Computed values

DFT-r2SCAN gives a monoclinic Ba2Cu4Zn5(100) slab [C2/m] (10.2 Å thick) a calculated energy gap of 0.00 eV.
vdW-DF3-opt2 predicts that hexagonal Y3NiZn2Al3 [P-62m] has a calculated energy gap of 0.00 eV.